* CoV2Se4 [C2/m]: r2SCAN largest sphere-integrated spin magnetic moment 2.27 Bohr magnetons
* monoclinic CaRuF5 [C2/c, no. 15]: HSE06 calculated minimum direct band gap 2.69 eV
* PdC6N2H18Cl2 [C2/m]: r²SCAN+rVV10 mean atoms-in-molecules (AIM) basin volume for N 11.3 Å3, mean atoms-in-molecules (AIM) basin volume for H 6.3 Å3, mean atoms-in-molecules (AIM) basin volume for Pd 18.1 Å3, mean atoms-in-molecules (AIM) basin volume for C 8.7 Å3, mean atoms-in-molecules (AIM) basin volume for Cl 31.0 Å3
* monoclinic La2Ru2Ge [C2/c, no. 15]: r2SCAN La 5d electron count per atom (filled states) 2.1, La 5d-band center vs. E_F (occupied states) -2.32 eV, La 4f electron count per atom (filled states) 0.2, La 4f-band center vs. E_F (occupied states) -1.64 eV, Ru 4d electron count per atom (filled states) 7.4, Ru 4d-band center vs. E_F (occupied states) -2.04 eV
* tetragonal CaY4Ag5 [P4/mmm, no. 123]: r2SCAN electric field gradient (EFG) V_zz at calcium nuclei -0.92 ×10²¹ V/m², (V_xx − V_yy)/V_zz at the Ca site 0.00, Ca quadrupolar coupling constant C_Q (absolute value) 0.905 MHz, highest nuclear quadrupole resonance frequency of calcium 0.194 MHz
* rhombohedral Na3La3UTe8 [R-3m, no. 166]: r²SCAN+rVV10 μ_0M 0.043 T
* monoclinic K14Fe4O13 [P21/c, no. 14]: r²SCAN+U electron effective mass m* 0.60 mₑ
* tetragonal ZrFe2P2 [I4/mmm, no. 139]: r2SCAN mean atoms-in-molecules (AIM) basin volume for Zr 12.9 Å3, mean atoms-in-molecules (AIM) basin volume for Fe 10.4 Å3, mean atoms-in-molecules (AIM) basin volume for P 14.6 Å3
* orthorhombic Ca7Rh20B14 [Fmmm, no. 69]: r2SCAN perceptual lightness L* 75, CIELAB red-green coordinate a* -1, colour coordinate b* 7, metric chroma C*_ab 7
* monoclinic Cs2Cu2PdBr6 [C2/m, no. 12]: r²SCAN+rVV10 shifted to the HSE06 gap calculated absorption onset relative to the band gap 0.18 eV, photon energy at which the direct absorption coefficient reaches 10 μm⁻¹ 1.98 eV, η_max of an ideal 0.5 μm thick solar cell (direct transitions only) 23.1 %
* rhombohedral SrCuZnGa [R3m, no. 160]: r2SCAN Ga 4p electron count per atom (filled states) 3.3, Ga 4p-band center vs. E_F (occupied states) -2.45 eV
* monoclinic La2Ru2Ga2C [C2/m, no. 12]: r2SCAN average Bader charge of La 1.56 e, average Bader charge of Ru -0.61 e, average Bader charge of Ga -0.40 e, average Bader charge of C -1.10 e